Simulation summary

vdW-DF-cx predicts that YPd2Zn3 [P6/mmm] has a density of states within about 0.2 eV of the Fermi level of 0.534 states/eV per atom.
optB88-vdW gives GeSiC [P-3m1] (remark: doubtful: it includes the strain energy of another functional's geometry) an energy of formation of 0.08 eV per atom.
SG4 predicts that rhombohedral Cd$_7$ZnSeTe$_7$ [R3m, no. 160] (remark: doubtful: it includes the strain energy of another functional's geometry) has an energy of formation of -0.35 eV per atom.
r²SCAN predicts that a 2D sheet of BiSb$_3$SeTe$_5$ (+4% uniaxial strain in its plane, at right angles to a shortest lattice vector, other dimensions held) (remark: doubtful) has an electron affinity of 4.50 eV.
r²SCAN predicts that BaSrPb [P4/nmm] (on the lattice of BaCaPb) has an elastic constant C44 of 11.26 GPa, a Poisson's ratio (Hill average) of 0.298, a longitudinal speed of sound in a polycrystal of 2.946 km/s, a transverse speed of sound in a polycrystal of 1.579 km/s and an elastic Debye temperature of 153.8 K.
DD-r2SCANH gives InGaAl5Sb7 [R3m] a theoretical band gap of 1.09 eV.
PET-OMat-S (machine-learned potential) predicts that tetragonal TiCo$_4$Ge$_3$ [I4/mmm, no. 139] (+2.4% biaxial strain in the (001) plane) has a volume of 12.6 Å³ per atom.
GGA-PBEsol gives rhombohedral CaZn$_2$Ga [R-3m, no. 166] an elastic constant C33 of 59.69 GPa, an elastic constant C44 of 21.39 GPa, a Poisson's ratio (Hill average) of 0.291, a longitudinal speed of sound in a polycrystal of 4.085 km/s, a transverse speed of sound in a polycrystal of 2.217 km/s and an elastic Debye temperature of 270.8 K.
PET-OMat-S (machine-learned potential) gives monoclinic Ti$_2$ZrMoC$_4$ [C2/m, no. 12] a volume of 10.9 Å³ per atom.
HSE gives Cs2KMoBrCl5 [I4mm] (remark: doubtful: it includes the strain energy of another functional's geometry) an energy of formation of -1.73 eV per atom.
GGA-PBEsol gives MnIn12 [Im-3] (at 2 GPa) a volume of 23.1 Å³ per atom.
GGA-PBEsol gives tetragonal Ga$_8$P$_7$Sb [I-42m, no. 121] (-0.8% biaxial strain in the (001) plane) a hole mass (harmonic mean over directions) of 0.192 m_e, an energy relative to the unstrained cell of 1.248 meV/atom and a mean in-plane stress, positive in tension of -1.076 GPa.
GGA-PBEsol predicts that orthorhombic YCoAl$_4$ [Cmcm, no. 63] has a density of 4.218 g/cm³, a mean distance to the nearest neighbour of 2.522 Å, a lattice constant a of 4.027 Å, a lattice constant b of 15.44 Å, a lattice constant c of 6.480 Å and a mean distance from the Y site to its 15 nearest neighbours of 3.138 Å.
GGA-PBEsol gives orthorhombic Mg$_4$La$_2$AuAg [Amm2, no. 38] (+3.6% biaxial strain in the (010) plane, other dimensions held) a density of states within about 0.4 eV of the Fermi level of 0.706 states/eV per atom, an energy relative to the unstrained cell of 19.75 meV/atom and a mean in-plane stress, positive in tension of 3.377 GPa.
r²SCAN predicts that orthorhombic Co$_3$In$_2$B$_2$ [Cmmm, no. 65] (remark: doubtful) has a shear modulus (Hill average) of 57.44 GPa, a Young's modulus (Hill average) of 152.0 GPa, a Poisson's ratio (Hill average) of 0.323, a longitudinal speed of sound in a polycrystal of 5.074 km/s, a transverse speed of sound in a polycrystal of 2.593 km/s and an elastic Debye temperature of 379.0 K.
ωB97X gives C2H6I5SeTa [Cmc21] a theoretical smallest direct gap of 6.389 eV.
GGA-PBEsol gives trigonal InMnVF$_6$ [P312, no. 149] a volume of 16.3 Å³ per atom.
r²SCAN predicts that tetragonal Cs$_2$NaVClF$_5$ [I4mm, no. 107] (spins alternating (110) planes) has a largest spin moment on one atom of 1.852 μB.
GGA-PBEsol predicts that Nb4VRh5 [P4/mmm] (+1.5% biaxial strain in the (001) plane) (remark: doubtful) has an energy relative to the unstrained cell of 7.241 meV/atom.
r2SCAN+SOC gives VPd6In [P4/mmm] a density of states within about 0.2 eV of the Fermi level of 0.603 states/eV per atom, a largest spin moment on one atom of 1.463 μB and a largest orbital moment on one atom, in size of 0.028 μB.
HSE predicts that hexagonal RbY$_2$TlSe$_4$ [P-6m2, no. 187] (+1% biaxial strain in the (11-20) plane) has a theoretical band gap of 2.53 eV.
GGA-PBEsol gives monoclinic LiAs$_3$O$_8$ [C2/m, no. 12] (+3% biaxial strain in the (001) plane, other dimensions held) a mean electron mass of 0.51 electron masses.
GGA-PBEsol gives HfGe2 [Cmcm] (-3% uniaxial strain along [100]) a theoretical band gap of 0.00 eV. As measured, unstrained HfGe2 (Cmcm) has a band gap of 0 eV (a metal, no gap).
r2SCAN+D3(BJ) gives NbWMoSe6 [Cm] (-2% biaxial strain in the (010) plane) a longest distance from Mo to its first shell of neighbours of 2.531 Å and a strain normal to the (010) plane of 0.735 %.